| Compound | Method | Remark | Internuclear separation of the reacting Mn–C bond in the first reactant [Å] | Mayer bond order of the first reactant's reacting manganese–carbon bond | q(Mn) (Hirshfeld, reactant 1) [e] |
|---|---|---|---|---|---|
| gas-phase protolysis MnCp2 + HI → MnCpI + CpH | ωB97X-D3(BJ) | a ground state's spin is unsure | 2.39 | 1.41 | 0.37 |